Formula	Case	Method	Remark	Diffusion barrier [eV]
one additional Cl atom incorporated in an amorphous Ta$_{75}$Si$_{25}$ matrix	in one cell, at the highest saddle of the easiest endless path, with nearby atoms Si 2.34, Ta 2.37, Ta 2.38, Ta 2.40, Ta 2.80 Å away, without zero-point energy	RPBE on rescaled r2SCAN geometries	not checked against measurements; the glass itself settled at a site, which makes this unsure; a most stable site has a host atom moved to another place, and a lower one may have been missed; for H in metallic glasses such barriers are mostly above the measured ones; a learned potential made the glass	2.42
one additional O atom incorporated in an amorphous Mo$_{2}$C matrix	in one cell, at the highest saddle of the easiest endless path, with nearby atoms Mo 1.96, Mo 1.99, Mo 2.16, C 2.24, Mo 2.40 Å away, without zero-point energy	PBEsol on rescaled r2SCAN geometries	not checked against measurements; a most stable site has a host atom moved to another place, and a lower one may have been missed; for H in metallic glasses such barriers are mostly above the measured ones; a learned potential made the glass	2.64
one additional Ar atom incorporated in an amorphous Ta$_{2}$N matrix	in one cell, at the highest saddle of the easiest endless path, with nearby atoms Ta 2.38, Ta 2.41, Ta 2.42, N 2.52, Ta 2.56, N 2.58, N 2.73 Å away, without zero-point energy	PBEsol on rescaled r2SCAN geometries	not checked against measurements; the glass itself settled at a site, which makes this unsure; the chain of hops may not join up in DFT; for H in metallic glasses such barriers are mostly above the measured ones; a learned potential made the glass	5.30
one additional F atom incorporated in an amorphous Ru$_{80}$P$_{20}$ matrix	zero-point energy omitted, average of the model structures	r2SCAN	not checked against measurements; a most stable site has a host atom moved to another place, and a lower one may have been missed; leaves out a cell with no converged saddle; for H in metallic glasses such barriers are mostly above the measured ones; a learned potential made the glass	2.03
one additional F atom incorporated in an amorphous W$_{64}$B$_{20}$N$_{16}$ matrix	one cell, migration-limiting saddle on the easiest endless route, neighbours B 1.95 Å, W 2.01 Å, W 2.10 Å, zero-point energy not included	PBEsol on rescaled r2SCAN geometries	not checked against measurements; a site's energy may be too low, if the glass itself settled; a most stable site has a host atom moved to another place, and a lower one may have been missed; one hop may have a higher saddle; for H in metallic glasses such barriers are mostly above the measured ones; a learned potential made the glass	3.80
one additional O atom incorporated in an amorphous Hf$_{41}$Si$_{11}$N$_{48}$ matrix	one cell, migration-limiting saddle on the easiest endless route, neighbours Si 1.90 Å, Hf 2.02 Å, Hf 2.15 Å, zero-point energy not included	PBEsol on rescaled r2SCAN geometries	not checked against measurements; the glass itself settled at a saddle, which makes this unsure; a most stable site has a host atom moved to another place, and a lower one may have been missed; for H in metallic glasses such barriers are mostly above the measured ones; a learned potential made the glass	2.95
one additional Br atom incorporated in an amorphous WSi$_{2}$ matrix	zero-point energy omitted, average of the model structures	r2SCAN	not checked against measurements; a site's energy may be too low, if the glass itself settled; a most stable site has a host atom moved to another place, and a lower one may have been missed; leaves out a cell with no converged saddle; for H in metallic glasses such barriers are mostly above the measured ones; a learned potential made the glass	3.77
one additional Br atom incorporated in an amorphous TaN matrix	zero-point energy omitted, average of the model structures	RPBE on rescaled r2SCAN geometries	not checked against measurements; a saddle's energy may be too low, if the glass itself settled; a site's energy may be too low, if the glass itself settled; a most stable site has a host atom moved to another place, and a lower one may have been missed; a cell of the glass isn't fully settled; the settled glass's own saddles weren't calculated, which makes the barrier unsure; for H in metallic glasses such barriers are mostly above the measured ones; a learned potential made the glass	4.91
one additional O atom incorporated in an amorphous W$_{64}$B$_{20}$N$_{16}$ matrix	zero-point energy omitted, average of the model structures	RPBE on rescaled r2SCAN geometries	not checked against measurements; a most stable site has a host atom moved to another place, and a lower one may have been missed; an unconverged hop may be higher; for H in metallic glasses such barriers are mostly above the measured ones; a learned potential made the glass	2.07
an extra Cl atom in amorphous W2N	in one cell, at the highest saddle of the easiest endless path, with nearby atoms W 2.38, W 2.39, W 2.46, N 2.54, N 2.58, N 2.63, W 2.84, W 2.89, W 2.97 Å away, without zero-point energy	RPBE on rescaled r2SCAN geometries	not checked against measurements; the glass itself settled at a site, which makes this unsure; a cell of the glass isn't fully settled; the settled glass's own saddles weren't calculated, which makes the barrier unsure; a most stable site has a host atom moved to another place, and a lower one may have been missed; an unconverged hop may be higher; for H in metallic glasses such barriers are mostly above the measured ones; a learned potential made the glass	4.16
one additional F atom incorporated in an amorphous Ta$_{4}$N matrix	zero-point energy omitted, average of the model structures	r2SCAN	not checked against measurements; a most stable site has a host atom moved to another place, and a lower one may have been missed; for H in metallic glasses such barriers are mostly above the measured ones; a learned potential made the glass	2.16
an extra O atom in amorphous Zr41Si11N48	in one cell, at the highest saddle of the easiest endless path, with nearby atoms Zr 2.04, Zr 2.06, Si 2.36 Å away, without zero-point energy	RPBE on rescaled r2SCAN geometries	not checked against measurements; a most stable site has a host atom moved to another place, and a lower one may have been missed; for H in metallic glasses such barriers are mostly above the measured ones; a learned potential made the glass	2.10
one additional O atom incorporated in an amorphous W$_{36}$Si$_{14}$N$_{50}$ matrix	one cell, migration-limiting saddle on the easiest endless route, neighbours Si 1.64 Å, Si 1.66 Å, N 2.16 Å, zero-point energy not included	PBEsol on rescaled r2SCAN geometries	not checked against measurements; for H in metallic glasses such barriers are mostly above the measured ones; a learned potential made the glass	3.68
one additional Cl atom incorporated in an amorphous TiSi matrix	in one cell, at the highest saddle of the easiest endless path, with nearby atoms Ti 2.22, Ti 2.43, Si 2.53, Ti 2.75 Å away, without zero-point energy	r2SCAN	not checked against measurements; a saddle's energy may be too low, if the glass itself settled; a most stable site has a host atom moved to another place, and a lower one may have been missed; an unconverged hop may be higher; for H in metallic glasses such barriers are mostly above the measured ones; a learned potential made the glass	2.37